r2SCAN run on ZnMnCr4S8 (F-43m, #216) finished: root-mean-square displacement of Zn along one axis at 0 K = 0.045 Å, root-mean-square displacement of Mn along one axis at 0 K = 0.045 Å, root-mean-square displacement of Cr along one axis at 0 K = 0.041 Å, root-mean-square displacement of S along one axis at 0 K = 0.048 Å
r²SCAN+rVV10 run on ordered In0.5Al0.5Sb (I-42d, #122) finished: root-mean-square displacement of In along one axis at 0 K = 0.043 Å, root-mean-square displacement of Al along one axis at 0 K = 0.055 Å, root-mean-square displacement of Sb along one axis at 0 K = 0.040 Å